Computed values

With harmonic transition-state theory on optB88-vdW//rev-vdW-DF2, we obtain for CHC(O)O* + O* -> CC(O)O* + OH* on Rh (100) (remark: the same calculation in rev-vdW-DF2 missed its lab check on barriers) a lg(k_f/s⁻¹) at 200 °C, site-normalised, unit coverages of 4.4, a lg(k_f/s⁻¹) at 300 °C, site-normalised, unit coverages of 5.8, a lg(k_f/s⁻¹) at 400 °C, site-normalised, unit coverages of 6.8 and a log10 of the reverse reaction rate per site in s⁻¹ at unit coverages and 300 °C of 6.3.

Calculations on the reaction AlH(CH3)2* → AlH(CH3)* + CH3* on Al/Ni-terminated NiAl(110) precovered with 2.4 dmap per nm² (1.64 nm² cell, dmap: 1-dimethylamino-2-propoxide) with harmonic transition-state theory on RPBE//rev-vdW-DF2 (remark: the layer rearranges into a higher form than its reference, and a lower one may exist; an adsorbed state may be short-lived; the layer has a lower arrangement that the search missed) yield a log10 k_fwd (s⁻¹) at 200 °C of 10.7, a log10 k_fwd (s⁻¹) at 300 °C of 11.1 and a log10 k_fwd (s⁻¹) at 400 °C of 11.3.

Calculations on C2H5(a) → C2H4(a) + H(a) on the Ir(100) facet with harmonic transition-state theory on r2SCAN+rVV10//rev-vdW-DF2 (remark: the same calculation in rev-vdW-DF2 missed its lab check on barriers) yield a log10 k_fwd (s⁻¹) at 200 °C of 11.1, a log10 k_fwd (s⁻¹) at 300 °C of 11.3, a log10 k_fwd (s⁻¹) at 400 °C of 11.4 and a log10 of the reverse reaction rate per site in s⁻¹ at unit coverages and 300 °C of 4.9.

With harmonic transition-state theory on rev-vdW-DF2, we obtain for the reaction Ru(PhEt)(chd)* + O* → Ru(cyclo[C(CH2CH2)CHCHCHCHCH])(chd)* + OH* on Ru(10-15) precovered with 5.9 O per nm² (1.69 nm² cell, PhEt: ethylbenzene, chd: 1,3-cyclohexadiene) (remark: this method missed its lab check on clean surfaces' barriers; a bond is so stretched that an adsorbate may be little more than its pieces; the layer rearranges into a higher form than its reference, and a lower one may exist; the barrier may be far too high, as the path may not begin at the reactant's lowest pose; the search may have missed a lower arrangement of the layer; may be too fast, as any rise to the separated fragments isn't counted) a lg(k_f/s⁻¹) at 200 °C, site-normalised, unit coverages of -10.9, a lg(k_f/s⁻¹) at 300 °C, site-normalised, unit coverages of -6.8 and a lg(k_f/s⁻¹) at 400 °C, site-normalised, unit coverages of -4.0.

With harmonic transition-state theory on RPBE//rev-vdW-DF2, we obtain for scission of surface-bound Co(CH2CHCH2)(CO)2 into surface-bound Co(CO)2 and CH2CHCH2 on the Co/Si termination of CoSi2(110) (remark: the barrier may be too low, as DFT didn't follow the whole path) a log10 k_fwd (s⁻¹) at 200 °C of 7.5, a log10 k_fwd (s⁻¹) at 300 °C of 8.6, a log10 k_fwd (s⁻¹) at 400 °C of 9.4 and a log10 of the reverse reaction rate per site in s⁻¹ at unit coverages and 300 °C of 4.9.

With harmonic transition-state theory on r2SCAN+rVV10//rev-vdW-DF2, we obtain for the reaction MoH2(EtCp)2* → MoH2(cyclo[C(CH2CH2)CHCHCHCH])(EtCp)* + H* on Mo(110) precovered with 1.7 (EtCp) per nm² (1.75 nm² cell) (remark: the same calculation in rev-vdW-DF2 missed its lab check on clean surfaces' barriers; an adsorbate's ring lies on the surface, and has nearly left its metal; may be too fast, as any rise to the separated fragments isn't counted) a log10 k_fwd (s⁻¹) at 200 °C of 1.1, a log10 k_fwd (s⁻¹) at 300 °C of 3.0 and a log10 k_fwd (s⁻¹) at 400 °C of 4.4.

With harmonic transition-state theory on optB88-vdW//rev-vdW-DF2, we obtain for the reaction Hf(NH3)Cp2* → HfCp2* + NH3* on Hf/N-terminated HfN(100) (remark: the same calculation in rev-vdW-DF2 missed its lab check on barriers; the saddle has no imaginary mode on a rigid slab) a log10 k_fwd (s⁻¹) at 200 °C of 10.7, a log10 k_fwd (s⁻¹) at 300 °C of 11.1, a log10 k_fwd (s⁻¹) at 400 °C of 11.3 and a log10 of the reverse reaction rate per site in s⁻¹ at unit coverages and 300 °C of 6.9.